DFT results

Calculations on the (10-12) surface of ScInW2O8 in P-3m1 (ending in half a plane of O over O) with r2SCAN+U yield an O surface-atom displacement along the outward normal, referenced to the slab center of 0.03 Å.